| Crystal | Symmetry | System | Functional | Remark | Result |
|---|---|---|---|---|---|
| In1 Zr3 | Pm-3m | r2SCAN structure | LAK | - | ballistic conductance per area (across the (001) plane) 0.502 ×10¹⁵ S/m²; ballistic conductance per area (across the (110) plane) 0.506 ×10¹⁵ S/m²; ballistic conductance per area (across the (111) plane) 0.489 ×10¹⁵ S/m² |
| Ta segregant at the N-terminated Mo(110)/TiN(111) coincidence interface | - | one solute atom per 0.98 nm², matched at 14:13 surface cells, rotated by 0.8°, TiN strained by 0.2% and -2.7% | DFT (r2SCAN) | this method missed its lab check; an idealized interface, with no sites tried inside the TiN; the fracture surfaces are metastable | Rice-Wang change in the work of separation per solute atom (negative if embrittling) (solute on the TiN fracture surface) -1.30 eV; change in the work of separation per area (solute on the TiN fracture surface) -0.21 J/m² |
| gas-phase dissociative ionization e⁻ + BH2(NMe3) → BH(NMe3)⁺ + H + 2 e⁻ | - | - | B2GP-PLYP-D3(BJ)//ωB97X-D3(BJ) | not checked against measurements | thermochemical threshold energy at 0 K 9.63 eV |
| regular Hf-O bonding site near the all-amorphous interface of HfO2 on In2O3 | - | 2.0 Å into the amorphous HfO2 from interface 1, total charge 0, reaction: among the atoms of Hf-O + HF, a step that breaks In-O, In-O, In-O, In-O, In-O, Hf-O, Hf-O, Hf-F, Hf-O, Hf-O and Hf-F and forms In-O, In-O, In-O, In-O, Hf-O, Hf-O, Hf-F, Hf-F, Hf-O and Hf-O | DFT (r2SCAN) | one path at one site in one model; may include a change elsewhere in the stack; not checked against measurements | reaction energy (final less initial state) 0.58 eV |
| clean Al(111) surface with adsorbed methanol | - | coverage 0.91 per nm², intact | vdW-DF2 | - | shortest bond from adsorbate O to surface Al 2.17 Å |
| La/Ta co-doped tetragonal Hf0.5Zr0.5O2 (P42/nmc) with 12.5% La and 12.5% Ta on the cation sites | - | stress-free, one quasi-random Hf12Zr12La4Ta4O64 cell | r2SCAN+rVV10 | the tetragonal cell is distorted, and is tetragonal only on average; the atoms moved further after the cell was relaxed, which leaves some stress | density 8.281 g/cm³; effective polar phonon frequency 245 cm-1 |
| amorphous SiO2 with 4.1 OH/nm² | - | bis(cyclopentadienyl)ruthenium adsorbed on a full inhibitor layer of trimethoxy(propyl)silane (bound by Si(nPr)(OMe)3 + H* → SiC5H13O2* + CH4O; 2.8 per nm²), 1.45 nm² cell | rev-vdW-DF2//r2SCAN+rVV10 | not checked against measurements; one patch of a glass that a learned potential made; the slab has a lower form | molecular adsorption energy (negative if bound) -0.48 eV |
| fluorinated anatase TiO2(101) (10.3 F nm⁻²) | - | reaction Ti* + F* + Sn(acac)2(g) → Ti(acac)* + SnF(acac)(g) at a top Ti atom (originally bonded to 4 O and 2 F), 1.16 nm² cell | ωB97M-V//r2SCAN+rVV10 | not checked against measurements | reaction energy of the ligand's uptake -0.37 eV |